{"compound": "Sc5Sb4Se", "space_group": "Immm, no. 71", "method": "SOGGA", "remark": "doubtful: it includes the strain energy of another functional's geometry", "formation enthalpy [eV atom⁻¹]": -1.09}
{"compound": "Ni2GaGe2 (100)", "space_group": "Pmmn, no. 59", "system": "6.0-Å-thick slab", "method": "DFT (r2SCAN)", "theoretical bandgap energy [eV]": 0.00}
{"compound": "AgGeAsO5", "space_group": "C2/c, no. 15", "system": "neutral Ag vacancy, 32-atom cell, μ_i = μ_i(pure element)", "method": "TM", "remark": "doubtful: it includes the strain energy of another functional's geometry", "formation energy [eV]": 0.61}
{"compound": "Ga3Al3PAs5", "space_group": "Pm, no. 6", "system": "neutral As vacancy (site 5 of 5), supercell size: 24 atoms", "method": "hybrid DFT (HSE06)", "theoretical max. energy gap near E_F [eV]": 0.372, "theoretical ε(lowest unoccupied) − ε(highest occupied) [eV]": 0.000}
{"compound": "La2PtCuGe4", "space_group": "C2, no. 5", "system": "Zr-for-La substitution (next to 4 Cu, 10 Ge and 1 Pt), 1 out of 8", "method": "DFT-PBEsol", "substitutional energy [eV]": 2.10}
{"compound": "Ag2Cu3NiSn2", "space_group": "Pm, no. 6", "system": "neutral Ni vacancy, 32-atom cell, μ_i = μ_i(pure element)", "method": "DFT-PBEsol", "formation energy [eV]": 0.54}
{"compound": "Hf3Zn3N", "space_group": "Fd-3m, no. 227", "system": "Ta-for-Hf substitution, 1 out of 12", "method": "vdW-DF", "electronic DOS in a window of about ±0.4 eV centered on the Fermi energy [states/eV per atom]": 0.580}
{"compound": "Ta4Ni5Sn5", "space_group": "I-4, no. 82", "system": "neutral Sn vacancy (9-fold site), supercell size: 28 atoms", "method": "DD-RSH-CAM", "theoretical ε(lowest unoccupied) − ε(highest occupied) [eV]": 0.140}